Q: What does MACE-MPA-0 (machine-learned potential) give for Hg₄S₂SeTe (Cm) (in the unit cell of Cd₄S₂SeTe) (remark: without LO-TO splitting)?
A: The highest Γ-point phonon frequency is 233 1/cm.